Calculated properties

formula & symmetry & system & theory & remark & result \\
\hline
Cu2ZnSiSe2Te2 & C2 & In substituting for Zn, 25% In & r²SCAN & - & a-axis lattice constant 12.72 angstrom; unit-cell edge length b 5.850 angstrom; c-axis lattice parameter 5.830 angstrom; average bond length at the dopant site (4 nearest neighbors) 2.788 angstrom; atomic volume change ΔΩ/Ω0 2.491 % \\
Rh4Ni5 & I4/mmm & - & r²SCAN & - & a-axis lattice constant 7.792 angstrom; c-axis lattice parameter 3.623 angstrom; density 10.64 g/cm3; average nearest-neighbor distance 2.552 angstrom; minimum interatomic distance 2.522 angstrom \\
Pd9CuBi2 & P4/mmm & - & GGA-PBEsol & - & average DOS within approximately ±0.4 eV of the Fermi level 0.676 states/eV per atom \\
Y6GaBi2 & P-62m & - & r²SCAN & - & average DOS within approximately ±0.4 eV of the Fermi level 1.246 states/eV per atom \\
CsAuTeSe2 & C2/c & neutral Te vacancy, 30-atom cell, from the pure elements & r²SCAN & - & defect formation energy 0.53 eV \\
Ir3Pt & R-3m & (11-20) face, t_film = 8.2 Å & r²SCAN & - & average DOS within approximately ±0.2 eV of the Fermi level 1.182 states/eV per atom \\
YbCdSn & P-62m & (10-10) face, t_film = 19.4 Å & GGA-PBEsol & - & surface formation energy 0.97 J/m^2 \\
YWN3 & Ama2 & - & optPBE-vdW & doubtful: it includes the strain energy of another functional's geometry & E_f -1.14 eV per atom \\